* a-TiO₂ (4.1 OH/nm²), reaction O-H* + Hf(NMe2)4 → O-Hf(NMe2)3* + HNMe2 (Hf(NMe2)4 = tetrakis(dimethylamido)hafnium) at a full inhibitor layer of aniline (bound by aniline + OH* → C6H6N* + H2O; 2.7 per nm²), less one molecule per cell,, 1.46 nm² cell: HSE06-D3(BJ)//r2SCAN+rVV10 (remark: not checked against measurements; from a constrained structure, not a true saddle; one patch of a glass that a learned potential made) energy of the transition state with respect to the separated reactants -1.69 eV, energy barrier with respect to the adsorbed state 0.60 eV, shift of the transition-state energy by the inhibitor, inhibited less uninhibited surface, each at its best site 0.63 eV
* clean tungsten (110) surface, reaction Mo(CO)6 → Mo(CO)5* + CO*, 1.13 nm² cell: optB88-vdW//r2SCAN+rVV10 (remark: r2SCAN+rVV10 missed its lab check on barriers; from a constrained structure, not a true saddle) energy of the transition state with respect to the separated reactants -4.50 eV
* clean molybdenum (110) surface, reaction Mo(NtBu)2(NMe2)2 → Mo(NtBu)2(NMe2)* + NMe2* (Mo(NtBu)2(NMe2)2 = bis(tert-butylimido)bis(dimethylamido)molybdenum) at a full inhibitor layer of butylphosphonic acid (bound by BuPO3H2 → PC4H10O3* + ½ H2; 5.9 per nm²), 1.54 nm² cell: r2SCAN+rVV10 (remark: not checked against measurements; a structure isn't fully relaxed; a surface atom is drawn up, over an unknown barrier; an inhibitor lifts off the surface, over an unknown barrier; from a constrained structure, not a true saddle; includes a rearrangement of the surface; its electronic state is in doubt; the inhibitors move aside, over an unknown barrier) energy of the transition state with respect to the separated reactants 4.42 eV, energy barrier with respect to the adsorbed state 5.04 eV, shift of the transition-state energy by the inhibitor, inhibited less uninhibited surface, each at its best site 9.08 eV
* hydroxylated (-111) surface of monoclinic ZrO₂, with 4.5 bridging OH groups per nm², reaction O-H* + Ru(EtCp)2 → O-Ru(EtCp)* + EtCpH (Ru(EtCp)2 = bis(ethylcyclopentadienyl)ruthenium) at a full inhibitor layer of butylphosphonic acid (bound by BuPO3H2 + OH* → PC4H10O3* + H2O; 4.5 per nm²), less one molecule per cell,, 1.33 nm² cell: r2SCAN+rVV10 (remark: not checked against measurements; from a constrained structure, not a true saddle; the reference layer relaxed to a lower form) energy of the transition state with respect to the separated reactants 4.42 eV, energy barrier with respect to the adsorbed state 5.39 eV, shift of the transition-state energy by the inhibitor, inhibited less uninhibited surface, each at its best site 3.64 eV
* clean copper (111) surface, reaction RuO4 → RuO4* (between the inhibitors) at a full inhibitor layer of benzotriazole (bound by benzotriazole → C6H4N3* + ½ H2; 4.7 per nm²), 1.48 nm² cell: rev-vdW-DF2//r2SCAN+rVV10 (remark: not checked against measurements; the inhibitors move aside, over an unknown barrier; the top may be a constrained point on the way into the layer) energy of the transition state with respect to the separated reactants 1.03 eV
* a-HfO₂ (6.7 OH/nm²), reaction Ru(tmm)(CO)3 → Ru(tmm)(CO)2* + CO (Ru(tmm)(CO)3 = tricarbonyl(trimethylenemethane)ruthenium) at a full inhibitor layer of trimethoxy(propyl)silane (bound by Si(nPr)(OMe)3 + H* → SiC5H13O2* + CH4O; 2.5 per nm²), 1.19 nm² cell: HSE06-D3(BJ)//r2SCAN+rVV10 (remark: not checked against measurements; from a constrained structure, not a true saddle; one patch of a glass that a learned potential made) energy of the transition state with respect to the separated reactants 4.81 eV, energy barrier with respect to the adsorbed state 5.32 eV, shift of the transition-state energy by the inhibitor, inhibited less uninhibited surface, each at its best site 4.10 eV
* a-SiO₂ (4.1 OH/nm²), reaction O-H* + Ru(tmm)(CO)3 → O-Ru(CO)3(tmm·H)* (Ru(tmm)(CO)3 = tricarbonyl(trimethylenemethane)ruthenium) at a full inhibitor layer of tris(dimethylamino)(methyl)silane (bound by SiMe(NMe2)3 + H* → SiC5H15N2* + C2H7N; 1.4 per nm²), 1.45 nm² cell: r2SCAN+rVV10 (remark: not checked against measurements; from a constrained structure, not a true saddle; one patch of a glass that a learned potential made; the slab has a lower form) energy of the transition state with respect to the separated reactants 0.87 eV, energy barrier with respect to the adsorbed state 1.50 eV, shift of the transition-state energy by the inhibitor, inhibited less uninhibited surface, each at its best site 0.70 eV
* a-Al₂O₃ (7.2 OH/nm²), reaction O-H* + AlMe2(OiPr) → O-AlMe(OiPr)* + CH4 (AlMe2(OiPr) = isopropoxodimethylaluminium) at a full inhibitor layer of (dimethylamino)trimethylsilane (bound by SiMe3(NMe2) + H* → SiC3H9* + C2H7N; 2.7 per nm²), 1.11 nm² cell: ωB97M-V//r2SCAN+rVV10 (remark: not checked against measurements; one patch of a glass that a learned potential made; the slab has a lower form) energy of the transition state with respect to the separated reactants -0.19 eV, energy barrier with respect to the adsorbed state 1.26 eV, shift of the transition-state energy by the inhibitor, inhibited less uninhibited surface, each at its best site 1.55 eV, ΔE_rxn (separated reactants → adsorbed products) -2.45 eV, ΔE, separated reactants → separated products -2.29 eV
* carbon-bridged OSG (SiCOH) with bridging CH₂:O = 1:3 (model Si₃₂C₁₆O₄₈H₃₂), reaction Si-O + NH3 → Si-NH2 + H-O of one molecule with one Si-O bond, at one 1.62 Å bond picked for a low transition state, with the attacked Si bonded to 4 O, and the leaving O to 2 Si at an angle of 162° to the bond: PBE0-D3(BJ) on r2SCAN+rVV10 geometries (remark: barely checked against measurements; the glass is a bond-switching model; probably about 0.2 eV too low, to judge by coupled cluster on molecules) ΔE‡ (relative to the separated gas molecule and glass) 1.15 eV, activation energy E_a from the lowest-energy pre-reaction state at the bond 1.41 eV
* BPSG dielectric containing three boron and two phosphorus atoms per 14 silicon atoms (represented by Si₂₈B₆P₄O₇₅), reaction P=O + H2O → P(OH)-OH of one molecule with one P=O bond, at one 1.46 Å bond picked for a low product, with the attacked P bonded to 4 O, and the double bond's O to 1 P: rev-vdW-DF2 on r2SCAN+rVV10 geometries (remark: barely checked against measurements; the glass is a bond-switching model; probably about 0.2 eV too low, to judge by coupled cluster on molecules) ΔE‡ (relative to the separated gas molecule and glass) 1.51 eV
* clean (100) surface of TiN, reaction MoOCl4 → MoOCl3* + Cl* at a full inhibitor layer of aniline (bound by aniline → C6H6N* + ½ H2; 4.5 per nm²), less one molecule per cell,, 1.78 nm² cell: rev-vdW-DF2//r2SCAN+rVV10 (remark: not checked against measurements) energy of the transition state with respect to the separated reactants -2.83 eV, energy barrier with respect to the adsorbed state 0.75 eV, shift of the transition-state energy by the inhibitor, inhibited less uninhibited surface, each at its best site 1.64 eV, ΔE_rxn (separated reactants → adsorbed products) -2.98 eV
* amorphous Si3N4 with 4.3 NH2 and 4.3 NH per nm², reaction [C4H10N]H* + HfCp(NMe2)3 → [C4H10N]Hf(C5H5)(NMe2)2* + HNMe2 (HfCp(NMe2)3 = (cyclopentadienyl)tris(dimethylamido)hafnium) at a full inhibitor layer of butylamine (bound by BuNH2 → C4H11N*; 1.7 per nm²), less one molecule per cell,, 1.16 nm² cell: rev-vdW-DF2//r2SCAN+rVV10 (remark: not checked against measurements; its edge-sharing tetrahedra may be unusually reactive; one patch of a glass that a learned potential made; the slab has a lower form) energy of the transition state with respect to the separated reactants -0.34 eV, energy barrier with respect to the adsorbed state 0.72 eV, ΔE_rxn (separated reactants → adsorbed products) -0.57 eV, ΔE, separated reactants → separated products -0.62 eV
* 7 at.% F-doped silica glass (SiOF) modeled as Si₃₆F₈O₆₈, reaction Si-O + HF → Si-F + H-O of one molecule with one Si-O bond, at one 1.63 Å bond picked for a low transition state, with the attacked Si bonded to 4 O, and the leaving O to 2 Si at an angle of 132° to the bond: PBE0-D3(BJ) on r2SCAN+rVV10 geometries (remark: barely checked against measurements; the glass is a bond-switching model; probably about 0.2 eV too low, to judge by coupled cluster on molecules; the highest of 2 saddles) ΔE‡ (relative to the separated gas molecule and glass) 0.73 eV, activation energy E_a from the lowest-energy pre-reaction state at the bond 1.14 eV
* bare Ru(0001), reaction [C4H10O3P]H* + Ru(EtCp)(dmpd) → [C4H10O3P]Ru(EtCp)* + Hdmpd (Ru(EtCp)(dmpd) = (2,4-dimethylpentadienyl)(ethylcyclopentadienyl)ruthenium) at a full inhibitor layer of butylphosphonic acid (bound by BuPO3H2 → PC4H10O3* + ½ H2; 5.7 per nm²), 1.57 nm² cell: r2SCAN+rVV10 (remark: not checked against measurements; from a constrained structure, not a true saddle; the reference layer relaxed to a lower form) energy of the transition state with respect to the separated reactants 6.77 eV, energy barrier with respect to the adsorbed state 7.37 eV
* amorphous-phase Si₄O₅N₂, reaction Si-O + H2O → Si-OH + H-O of one molecule with one Si-O bond, at one 1.64 Å bond picked for a low transition state, with the attacked Si bonded to 3 O and 1 N, and the leaving O to 2 Si at an angle of 94° to the bond: PBE0-D3(BJ) on r2SCAN+rVV10 geometries (remark: barely checked against measurements; a learned potential made the glass; probably about 0.2 eV too low, to judge by coupled cluster on molecules) ΔE‡ (relative to the separated gas molecule and glass) 0.32 eV, activation energy E_a from the lowest-energy pre-reaction state at the bond 0.84 eV
* clean C54-TiSi₂(001) surface, reaction MoO2Cl2 → MoO2Cl* + Cl* at a full inhibitor layer of 3-hexyne (bound by hexyne → C6H9* + H*; 2.6 per nm²), less one molecule per cell,, 1.57 nm² cell: optB88-vdW//r2SCAN+rVV10 (remark: not checked against measurements; its electronic state is in doubt; the slab has a lower form) energy of the transition state with respect to the separated reactants -3.27 eV, energy barrier with respect to the adsorbed state 1.23 eV, ΔE_rxn (separated reactants → adsorbed products) -3.54 eV
* bare Pt(111), reaction Hf(NMe2)4 → C8H23HfN4* + H* (by C-H scission; Hf(NMe2)4 = tetrakis(dimethylamido)hafnium) at a full inhibitor layer of (dimethylamino)trimethylsilane (bound by SiMe3(NMe2) → SiC5H14N* + ½ H2; 1.8 per nm²), less one molecule per cell,, 1.67 nm² cell: rev-vdW-DF2//r2SCAN+rVV10 (remark: not checked against measurements) energy of the transition state with respect to the separated reactants -1.91 eV, energy barrier with respect to the adsorbed state 0.72 eV, shift of the transition-state energy by the inhibitor, inhibited less uninhibited surface, each at its best site 0.85 eV, ΔE_rxn (separated reactants → adsorbed products) -2.67 eV
* amorphous SiO₂ (OH/Si = 1/6, modeled as Si₃₆O₇₅H₆), reaction Si-OH + H2 → Si-H + H2O of one molecule with one Si-OH bond, mean over 3 typical bonds: PBE0-D3(BJ) on r2SCAN+rVV10 geometries (remark: barely checked against measurements; the glass is a bond-switching model; probably about 0.2 eV too low, to judge by coupled cluster on molecules) ΔE‡ (relative to the separated gas molecule and glass) 2.27 eV, activation energy E_a from the lowest-energy pre-reaction state at the bond 2.28 eV
* amorphous Ta2O5 with 4.7 OH per nm², reaction O-H* + HfCl4 → O-HfCl3* + HCl at a full inhibitor layer of bis(dimethylamino)dimethylsilane (bound by SiMe2(NMe2)2 + H* → SiC4H12N* + C2H7N; 3.1 per nm²), 1.27 nm² cell: optB88-vdW//r2SCAN+rVV10 (remark: not checked against measurements; an unconfirmed saddle; one patch of a glass that a learned potential made; the slab has a lower form) energy of the transition state with respect to the separated reactants 0.90 eV, energy barrier with respect to the adsorbed state 1.49 eV, shift of the transition-state energy by the inhibitor, inhibited less uninhibited surface, each at its best site 2.24 eV
* Cu₂O(100) with 5.6 bridging OH/nm² (model of native copper oxide), reaction [C2H5O]* + MoCl5 → Cl* + [C2H5O]MoCl4 at a full inhibitor layer of ethanol (bound by EtOH + OH* → C2H5O* + H2O; 5.6 per nm²), less one molecule per cell,, 1.43 nm² cell: r2SCAN+rVV10 (remark: not checked against measurements; from a constrained structure, not a true saddle) energy of the transition state with respect to the separated reactants -1.35 eV, energy barrier with respect to the adsorbed state 0.58 eV
* Si₂₇C₁₈O₄₅H₅₄ model of porous organosilicate glass (SiCOH) with two methyls for every three silicon atoms, reaction Si-CH3 + H2O → Si-OH + CH4 of one molecule with one Si-CH3 bond, at one 1.84 Å bond picked as typical, with the attacked Si bonded to 3 O and 1 C, and the leaving C to 3 H and 1 Si at angles of 110°, 111° and 111° to the bond: PBE0-D3(BJ) on r2SCAN+rVV10 geometries (remark: barely checked against measurements; the glass is a bond-switching model; probably about 0.2 eV too low, to judge by coupled cluster on molecules) ΔE‡ (relative to the separated gas molecule and glass) 1.95 eV, activation energy E_a from the lowest-energy pre-reaction state at the bond 2.38 eV
* SiN:H (Si-rich, amorphous, H content 13 at.%, model Si₅₂N₅₆H₁₆), reaction Si-N + H2 → Si-H + H-N of one molecule with one Si-N bond, at one 1.75 Å bond picked as typical, with the attacked Si bonded to 4 N, and the leaving N to 3 Si at angles of 125° and 127° to the bond: r2SCAN+rVV10 (remark: barely checked against measurements; the glass is a bond-switching model; other bonds change too; probably about 0.2 eV too low, to judge by coupled cluster on molecules; the highest of 2 saddles; a higher saddle may lie on the way) ΔE‡ (relative to the separated gas molecule and glass) 2.62 eV, activation energy E_a from the lowest-energy pre-reaction state at the bond 2.77 eV